First-principles data

| Crystal | Space group | System | Theory | Remark | Result |
|---|---|---|---|---|---|
| clean (100) surface of TiN | - | bis(tert-butylimido)bis(dimethylamido)molybdenum adsorbed on a full inhibitor layer of acetylacetone (enol) (bound by Hacac → C5H7O2* + ½ H2; 3.4 per nm²), lateral cell area 1.78 nm², under 10 Pa of gas | transition-state theory on optB88-vdW//r2SCAN+rVV10 | not checked against measurements; its electronic state is in doubt; with estimated vibrations | log10(equilibrium coverage) of the molecularly adsorbed species at 250 °C, as a fraction of sites and with reactions neglected -6.6 |
| diamond (C) | - | Al_C–N_C pair, charge 0, atom: C with 3 C at 1.50 to 1.51 Å and 1 Al at 1.76 Å, 1.8 Å from the defect | r2SCAN ΔSCF | such values missed their lab check | C 1s core-level binding energy shift from the defect-free crystal -2.22 eV; initial-state term of ΔEB(C 1s) (defective minus perfect crystal) -2.36 eV; final-state contribution to the C 1s core-level shift relative to the perfect crystal 0.14 eV |
| hfac* → CF3C(O)CC(CF3)O* + H* on the Cu(111) surface | - | hfac: hexafluoroacetylacetonate | rev-vdW-DF2 | - | breaking C-H bond distance at the TS 1.70 Å; ν_imag of the transition state (magnitude, slab frozen) 842 1/cm; q_Bader(ads) at the TS -1.03 e; ΔZPE‡ (forward) -0.19 eV |
| orthorhombic CoP | - | - | RPBE//rev-vdW-DF2 | not checked against measurements | ΔHf(298 K) from Co(s) and P(s, black), harmonic approximation -0.543 eV/atom |
| gas-phase dissociative ionization e⁻ + Ru(EtCp)(CO) → Ru(CO) + EtCp⁺ + 2 e⁻ | - | - | PBE0-D3(BJ)//ωB97X-D3(BJ) | not checked against measurements; a ground state's spin is unsure | thermodynamic threshold energy at 0 K 11.31 eV |
| gaseous GeF4(py) | - | name: tetrafluoro(pyridine)germanium | r2SCAN-D4//ωB97X-D3(BJ) | not checked against measurements | ionization energy without geometry relaxation 10.60 eV; adiabatic ionization energy (cation is a weakly bound complex of fragments) 9.52 eV; vertical first electron affinity 0.67 eV; adiabatic electron affinity (EA_a) 1.40 eV; vertical detachment energy (VDE) of the anion 1.94 eV |
| GaF3(01-12) surface at a six-coordinate site | - | reaction Ga(CH3)3* → Ga vacancy + Ga(CH3)3(g) at a top Ga atom (originally bonded to 6 F), simulation cell with a 2.01 nm² cross-section parallel to the surface | RPBE//r2SCAN+rVV10 | not checked against measurements; a state may be metastable | desorption energy (E_des) of the etch product 0.79 eV |
| gaseous GaMe(NMe2)2 | - | name: bis(dimethylamido)(methyl)gallium | ωB97M-V without VV10//ωB97X-D3(BJ) | not checked against measurements | mean static electronic polarizability ⟨α⟩ 16.7 Å³ |
| AlN(10-10), with one OH on each top Al and one H on each top N, after adsorbing 2.2 HF per nm² | - | removal of one surface atom as NH3(g), simulation cell with a 0.93 nm² cross-section parallel to the surface | HSE06//r2SCAN+rVV10 | not checked against measurements; a rebuilt layer, which a real surface needn't reach; an upper bound; the starting surface has a lower form | removal energy of the most easily removed site found, with surface species providing any ligands 0.08 eV |
| the gas-phase reaction Ta(NEt2)5 + HF → TaF(NEt2)4 + HNEt2 | - | - | ωB97M-V//PBE0-D3(BJ) | not checked against measurements; the barrier from the reactants' complex may be much higher | ΔH‡ (298 K), one step, relative to separated reactants 2.2 kJ/mol; single-step activation free energy from separated reactants at 298 K and 1 bar 49 kJ/mol; single-step activation free energy from separated reactants at 500 K and 1 bar 80 kJ/mol; single-step activation free energy from separated reactants at 700 K and 1 bar 112 kJ/mol |
| orthorhombic YSi | Cmcm, #63 | Y excess of 0.2 at.% | PBEsol + dilute-defect thermodynamics | the same calculation in r2SCAN missed its lab check on diffusion in compounds | effective diffusion activation energy along [100] at 300 °C, Y vacancy mechanism, sum of formation and migration energies 6.22 eV; apparent a-axis diffusion activation energy at 300 °C, Y antisite–vacancy complex mechanism, formation plus migration 3.64 eV; effective activation energy for Y interstitial-mediated diffusion along the a axis at 300 °C (formation + migration) 5.20 eV |
| cubic NiSi2 | Fm-3m, #225 | isolated [110] wire in vacuum, 1.97 nm in diameter,, 89-atom Ni30Si59 repeat unit | RPBE on rescaled r2SCAN geometries | - | density of states at the Fermi level 0.288 states/(eV atom) |
| gas-phase dissociation HfH(NMe2)2 → Hf(NMe2)2 + H | - | - | PBE0-D3(BJ)//ωB97X-D3(BJ) | not checked against measurements | 0 K bond dissociation energy 3.04 eV |
| amorphous In-Ga-Zn oxide (In:Ga:Zn = 1:3:2) | - | O atom (bonded to 1 In, 1 Ga and 1 Zn; 3.39 Å from the defect) at an O vacancy (charge 0; the missing O was bonded to 2 In, 1 Ga and 1 Zn; nearest metals In at 1.4 Å, Ga at 1.6 Å, In at 2.5 Å, Zn at 2.6 Å and Ga at 3.7 Å) | DFT (r2SCAN) | such values missed their lab check; a learned potential made the glass | oxygen-17 quadrupolar coupling C_Q 4.90 MHz; quadrupole asymmetry parameter η 0.37 |
| the gas-phase dissociative electron attachment e⁻ + Ga(CH2SiMe3)Cl2 → Ga(CH2SiMe3)Cl⁻ + Cl | - | - | PBE0-D3(BJ)//ωB97X-D3(BJ) | not checked against measurements | thermodynamic threshold energy at 0 K 2.38 eV |
| α-Al2O3 | R-3c | Mg on Al's site next to interstitial H, charge -1, spin 1/2, about C3 symmetry, nucleus: Al with 6 O at 1.88 to 1.97 Å and 1 H at 1.91 Å, 1.91 Å from the atom with the most spin | r2SCAN on HSE06 geometries | this charge is never the stable one | ²⁷Al CQ 0.84 MHz; spin density integrated over the atom's Voronoi cell 0.002 electrons |
| L12 TiIr3 | Pm-3m | r2SCAN structure | HSE06 + Boltzmann transport with a constant mean free path | the same calculation in r2SCAN missed its lab check | Hall carrier density at 295 K from the absolute value of the average Hall coefficient 3.06 ×10²² cm⁻³; Hall mobility at 295 K normalized to a 1 nm mean free path 2.16 cm²/Vs |
| gas-phase dissociative ionization e⁻ + Fe(CO)4(SMe2) → Fe(CO)3(SMe2) + CO⁺ + 2 e⁻ | - | - | B2GP-PLYP-D3(BJ)//ωB97X-D3(BJ) | not checked against measurements; the double hybrid and the other functionals disagree; a ground state's spin is unsure; spin-contaminated | thermodynamic threshold energy at 0 K 17.48 eV |
| Co(CO)(NO) adsorbed on CoAl(110) exposing both Al and Co atoms | - | - | rev-vdW-DF2 | this method missed its lab check | formation energy referenced to solid Co and gas-phase CH4, H2O, NH3 and H2 3.00 eV |
| hydroxylated monoclinic HfO2 (001) slab, 7.6 bridging OH per nm², 3.8 OH per nm² replaced by F | - | reaction OH(surface) + HF(g) → F(surface) + H2O(g), simulation cell with a 1.05 nm² cross-section parallel to the surface | RPBE//r2SCAN+rVV10 | not checked against measurements | avg. reaction energy, zero to current coverage -0.55 eV; mean differential reaction energy over the coverage step from 1.9 per nm² to this coverage -0.54 eV |
| amorphous In-Ga-Zn-O (In:Ga:Zn = 10:1:1) | - | O atom (bonded to 3 In and 1 Ga; to 2 In and 1 Ga without the defect; 3.50 Å from the defect) at an O vacancy holding two H (charge 0; as two H on metals; the missing O was bonded to 2 In, 1 Ga and 1 Zn; nearest metals Ga at 2.2 Å, Zn at 2.2 Å, In at 2.2 Å, In at 2.3 Å and In at 3.6 Å) | LAK on r2SCAN geometries | such values missed their lab check; a learned potential made the glass | oxygen-17 quadrupolar coupling C_Q 3.16 MHz |
| organosilicate glass (SiCOH) with 25% of its bridges as Si-CH2-Si (Si32C16O48H32 model) | - | one H2O molecule, guest stationary in the most stable position of one cell, its centre 2.52 Å from the nearest atom of the empty glass, nearest guest–host pair H–O at 2.09 Å | r2SCAN+rVV10 | the glass is a bond-switching model | 7th highest harmonic normal-mode frequency of the gas species with the glass network fixed 130 1/cm; 8th highest harmonic normal-mode frequency of the gas species with the glass network fixed 80 1/cm; 9th highest harmonic normal-mode frequency of the gas species with the glass network fixed 70 1/cm |
| Lu_Ga at the 180° domain wall parallel to (21-30) in hexagonal wurtzite GaN | - | kinked IDB*, kink spacing 2½ cells, migrating by kink motion, charge state 0, one defect per 87 Å² of wall | LDA on r2SCAN+rVV10 geometries | not checked against measurements | easier-direction activation barrier for a domain-wall step across the defect 0.891 eV; harder-direction activation barrier for a domain-wall step across the defect 0.901 eV; overall activation energy for the domain wall to cross the defect, easier direction 1.259 eV; maximum cumulative energy rise as the domain wall passes the defect, harder direction 1.321 eV; ΔE‡ for motion of the undefected domain wall, same area of wall 1.146 eV |
| hydrogen-covered silicon (001)-2×1 surface with a single subsurface carbon atom immediately under the reacting site | - | reaction H(g) + H* → H2(g) (abstraction by a radical) at a surface Si atom, cell cross-section 2.36 nm² parallel to the surface | HSE06-D3(BJ)//r2SCAN+rVV10 | r2SCAN+rVV10 missed its lab check on barriers; no saddle was found | maximum uphill energy along the full pathway through desorption, from any state to any later one 0.07 eV |